Calculated properties

reaction BBrI⁺(g) → BBr⁺(g) + I(g)
functional: ωB97M-V//ωB97X-D3(BJ)
remark: not checked against measurements
reaction energy for dissociation at 0 K: 4.63 eV

the reaction NH3* + F* → NH2* + HF* on Si-terminated CoSi2(111)
functional: harmonic transition-state theory on RPBE//rev-vdW-DF2
remark: a lower minimum lies just before the saddle
log10 of the forward rate constant in site⁻¹ s⁻¹ at 200 °C and unit coverages: 0.8
log10 of the forward rate constant in site⁻¹ s⁻¹ at 300 °C and unit coverages: 2.9
log10 of the forward rate constant in site⁻¹ s⁻¹ at 400 °C and unit coverages: 4.4

isolated system of one neutral germanium atom and one neutral arsenic atom, lowest state found, referenced to the free atoms
functional: scalar-relativistic Hartree-Fock
remark: not checked against measurements
interaction energy ΔE_int at 1.2 Å: 45.86 eV
interaction energy ΔE_int at 1.3 Å: 29.69 eV
interaction energy ΔE_int at 1.4 Å: 18.95 eV
interaction energy ΔE_int at 1.5 Å: 11.73 eV
interaction energy ΔE_int at 1.6 Å: 6.925 eV
interaction energy ΔE_int at 1.8 Å: 1.832 eV

interstitial H in amorphous Ga-Zn oxide (Ga:Zn = 5:1), 174-atom sample no. 8
functional: HISS
remark: a learned potential made the glass; the activation energy is too high, to judge by measurements
minimax barrier for long-range diffusion starting at the lowest-energy site, charge state +1: 1.51 eV

SiO2 on Si(001) under 1.5% biaxial tension, Si dangling bond (backed by three Si, a centre of the Pb family) near the interface, at a depth of 0.9 Å in the Si from interface 1
functional: HSE06
remark: one site in one model; this method failed its lab check
effective correlation energy U for defect charge q = 0: 0.90 eV

the reaction SiClI2* → SiI2* + Cl* on Si-terminated tetragonal MoSi2(112)
functional: harmonic transition-state theory on r2SCAN+rVV10//rev-vdW-DF2
remark: the same calculation in rev-vdW-DF2 missed its lab check on barriers; the saddle is mainly another motion than the bond's breaking
log10 k_fwd (s⁻¹) at 200 °C: 9.8
log10 k_fwd (s⁻¹) at 300 °C: 10.2
log10 k_fwd (s⁻¹) at 400 °C: 10.5

polar Pca2₁ ZrO2 with cation-site Ga and anion-site F fractions of 6.25% and 3.12% respectively, unstressed, disorder represented by a single Zr30Ga2O62F2 quasirandom cell
functional: r2SCAN
remark: not checked against measurements
ε∞ (mean): 4.91

gas-phase reaction cyclo[C(CH(CH3)2)CH2CH2CH(CH3)CH2CH] → cyclo[C(C(CH2)(CH3))CH2CH2CH(CH3)CH2CH] + H2
functional: r2SCAN+rVV10//PBE0-D3(BJ)
remark: not checked against measurements
reaction enthalpy ΔrH at T = 298 K: 106.4 kJ mol⁻¹

SrTiO3 with the perovskite structure, (111) film coherently strained to SrIrO3, space group Cc
functional: PBEsol
remark: not checked against measurements; its symmetry isn't settled
energy cost of straining the stress-free cell: 8.5 meV per formula unit
⟨σ∥⟩ (tension positive): 2.7 GPa
in-plane biaxial strain (tensile positive): 0.88 %

appearance of H⁺ from gaseous CH2SiH3 under electron impact (co-products: SiH3CH + 2 e⁻), parent molecule: silylmethyl radical
functional: B2GP-PLYP-D3(BJ)//ωB97X-D3(BJ)
remark: not checked against measurements
minimum energy thermochemically required for the reaction at 0 K: 17.94 eV

amorphous ternary oxide containing indium and zinc in a mole ratio of 1 to 5, O atom (bonded to 4 Zn; 2.78 Å from the defect) at an O vacancy holding one H (charge -1; as H on metal; the missing O was bonded to 1 In and 3 Zn; nearest metals Zn at 1.8 Å, Zn at 2.2 Å, In at 2.3 Å, Zn at 2.5 Å and Zn at 3.1 Å)
functional: HSE06 on r2SCAN geometries
remark: such values missed their lab check; a learned potential made the glass; it may ionize in a larger cell; metals trap two of the electrons, and in HSE06 such forms are almost never as stable as charge +1; the sign means little, as η is near 1
¹⁷O quadrupole coupling constant (C_Q): 1.78 MHz

amorphous HfO2 (6.7 F nm⁻²), reaction HfI2* + 2 F* → Hf vacancy + HfF2I2(g) at a top Hf atom (originally bonded to 5 F and 1 O), periodic surface cell, 1.19 nm² in area
functional: r2SCAN+rVV10
remark: not checked against measurements; a state may be metastable; one patch of a glass that a learned potential made; the surface is metastable, as it has a lower form
E_des of the etch product: 4.22 eV

carbon (space group Fd-3m), defect pair of a carbon vacancy and arsenic on a lattice site, charge +1, spin 1, about D3d symmetry, nucleus: C with 4 C at 1.54 to 1.56 Å, 2.46 Å from the atom with the most spin, mean of 6 alike
functional: HSE06
smallest-magnitude principal component of the carbon-13 HFC tensor: 2.40 MHz
principal ¹³C hyperfine coupling constant of intermediate magnitude: 2.40 MHz
largest-magnitude principal value of the ¹³C hyperfine tensor: 6.01 MHz
core contribution to A_iso(¹³C): -1.25 MHz

metathesis reaction ZrF4 + Al(CH3)3 → Zr(CH3)F3 + Al(CH3)2F in the gas phase
functional: collision-limit rate theory on PW6B95-D3(BJ)//ωB97X-D3(BJ)
remark: not checked against measurements; no saddle was found, and the real rate may be far lower; the pair may be trapped as a complex
log10 k∞ at 100 °C (upper limit, k∞ in cm³ molecule⁻¹ s⁻¹): -10.4
log10 k∞ at 200 °C (upper limit, k∞ in cm³ molecule⁻¹ s⁻¹): -10.0
log10 k∞ at 300 °C (upper limit, k∞ in cm³ molecule⁻¹ s⁻¹): -9.8
log10 k∞ at 400 °C (upper limit, k∞ in cm³ molecule⁻¹ s⁻¹): -9.6

bare, unpassivated (001) surface of the C54 polymorph of TiSi2, surface Ti atom (bonded to 5 Si, and to Cl of the adsorbate; 0.1 Å above the adsorbate-free surface's top heavy atom) beside adsorbed atomic Cl, coverage 0.64 × 10¹⁴ cm⁻²
functional: r2SCAN ΔSCF on r2SCAN+rVV10 geometries
remark: its lab check passed, but had no case like this; the thin slab distorts; the surface is metastable, as it has a lower form; includes a rearrangement of the slab; its calibration, in a metal, may not carry over; a bond of the surface opens
titanium 2p3/2 electron binding energy below the Fermi level after calibration against a single experimental peak: 454.14 eV

amorphous In-Ga-Zn-O (In:Ga:Zn = 1:1:2), O atom (neighbours Zn at 1.90 Å (which has 4 O), Zn at 1.96 Å (4 O), In at 2.10 Å (5 O), Zn at 2.13 Å (4 O); 2.4 Å from the defect) at interstitial H (charge 0; as H on metal; nearest metals Zn at 1.7 Å, In at 2.2 Å, Zn at 2.4 Å, Zn at 2.6 Å and Zn at 3.2 Å)
functional: HSE06 on r2SCAN geometries
remark: a learned potential made the glass; the structure isn't a minimum in HSE06; this form is never the stable one in HSE06
contact hyperfine parameter for O-17: -47.4 MHz
principal ¹⁷O HFCC (smallest in magnitude): -27.3 MHz
¹⁷O HFC tensor principal value of intermediate magnitude: -27.6 MHz
largest-magnitude ¹⁷O A-tensor principal component: -87.3 MHz